First-principles data

DD-RSH-CAM run on ordered AlSb0.5As0.5 (P-4m2, tetragonal), Cu_Al, chemically ordered alloy finished: nearest-neighbour distance d_NN of Cu (neighbour: As), charge 0 = 2.41 Å, distance of the Cu atom from the lattice site, charge 0 = 0.19 Å, nearest-neighbour distance d_NN of Cu (neighbour: As), charge -1 = 2.43 Å, distance of the Cu atom from the lattice site, charge -1 = 0.12 Å, nearest-neighbour distance d_NN of Cu (neighbour: As), charge -2 = 2.43 Å, distance of the Cu atom from the lattice site, charge -2 = 0.09 Å